Simulation summary

lead telluride PbTe₂ in Pa-3, #205 by r2SCAN+rVV10 => enthalpy of formation -0.3 eV/atom
strontium aluminum sulfide SrAl₂S₄ in I422, #97 by LDA => enthalpy of formation -1.6 eV/atom
Y4RuNi3 in P4/mmm by r2SCAN+rVV10 (remark: doubtful: it includes the strain energy of another functional's geometry) => enthalpy of formation -0.3 eV/atom
Br1 Cl2 Lu1 in C2/m, #12 by LDA => enthalpy of formation -2.3 eV/atom
Ag2 Ca1 Ge1 S4 in I222, #23 by r2SCAN-L (remark: doubtful: it includes the strain energy of another functional's geometry) => enthalpy of formation -0.8 eV/atom
magnesium platinum oxide MgPt₃O₈ in R-3m, #166, two-dimensional crystal, 1-layer by PBEsol (remark: doubtful: it includes the strain energy of another functional's geometry) => enthalpy of formation -0.7 eV/atom
Na2LiRh3S6 in R-3 by HSE06 => enthalpy of formation -1.0 eV/atom
Co6 Ge1 Nb4 Si1 in P-6m2, #187 by r²SCAN => enthalpy of formation -0.3 eV/atom
RaSr3S4 in Cmmm by r2SCAN+rVV10 => enthalpy of formation -2.4 eV/atom
intermetallic LaAg₂Al₂ in I4/mmm, #139 by r²SCAN => enthalpy of formation -0.4 eV/atom
intermetallic PtAu₄Ag in Cmc2₁, #36 by HSE06 (remark: doubtful: it includes the strain energy of another functional's geometry) => enthalpy of formation 0.0 eV/atom
Zr2B in C2/m by r²SCAN => enthalpy of formation -0.5 eV/atom
indium aluminum telluride In₂AlTe₄ in I-42m, #121 by LDA => enthalpy of formation -0.2 eV/atom
Ag1 Cl6 Fr1 K1 Sc1 in F-43m, #216 by TPSS => enthalpy of formation -1.8 eV/atom
intermetallic Cu₄Al in P2₁/m, #11 by PBEsol => enthalpy of formation -0.2 eV/atom
K4Ca4As3P in I4mm by MACE-MPA-0 (machine-learned potential) => enthalpy of formation -0.8 eV/atom